DFT results

lead orthogermanate (space group Pmc21) was studied in PBEsol, where its mean atomic volume equals 17.1 Å3/atom.
WCo2Zn (space group P4/mmm) (ε_biax = -2.4% in the (001) plane) was studied in PBEsol, where its mean atomic volume equals 11.8 Å3/atom.